[r2SCAN+U] LiCo4AlO8 (F-43m): bulk modulus = 209 GPa